Formula; Space group; Functional; D_calc [g cm⁻³]; Energy above the convex hull of competing phases [meV/atom]; E_coh [eV/atom]; Density of states at the Fermi level [per eV per atom]
GdCoAl5; P4/mmm, no. 123; r2SCAN; 4.85; 21; 4.25; 0.24